First-principles data

crystal; symmetry; functional; K0 [GPa]
Sr2Ca3Pt2; C2/m; DFT (r2SCAN); 30
LaY2C6; C2/m; DFT (r2SCAN); 110
Ca₄RhGa; No. 15; DFT (r2SCAN); 30
Hf₃Zr₃AlSb₂; No. 189; DFT (r2SCAN); 118
CuSnAsS₄; No. 74; DFT (r2SCAN); 78
Na₂HPO₃; No. 14; DFT (r2SCAN); 37
ZnAl₂Te₄; No. 111; r2SCAN+rVV10; 41
ordered Sr₀.₂₅Ca₀.₇₅Mg₂; No. 160; DFT (r2SCAN); 30
ZnCoF₄; No. 14; r2SCAN+U; 116
Ba₃Sr₂In₂; No. 166; DFT (r2SCAN); 19
Ag₂FeF₅; No. 71; r2SCAN+U; 66
Ca2Hg; Pnma; DFT (r2SCAN); 31
Zr5AgIn4; P4/mmm; DFT (r2SCAN); 102
VPtAl₂; No. 123; DFT (r2SCAN); 160
Sm₃Ru; No. 62; DFT (r2SCAN); 54
AgGeO(AsO₄); No. 15; DFT (r2SCAN); 133